Calculated properties

compound, system, functional, remark, result
anatase TiO2 with 1 Zn for Ti and 2 Ta for Ti in 16 formula units, "lowest arrangement found, stress-free, space group P-4m2", PBEsol, not checked against measurements, "lowest optical phonon frequency at q = 0 (48-atom cell, no non-analytic correction) 58 1/cm; ω_max(Γ) (optical modes, 48-atom cell, no LO-TO splitting) 847 1/cm"
Ga-doped SrZrO3 perovskite with 1 Ga on Zr sites and 1 interstitial hydrogen per 8 f.u., "lowest-energy config. found, stress σ = 0, s.g. P1", PBEsol, not checked against measurements, "lowest optical phonon frequency at q = 0 (41-atom cell, no non-analytic correction) 70 1/cm; ω_max(Γ) (optical modes, 41-atom cell, no LO-TO splitting) 3004 1/cm"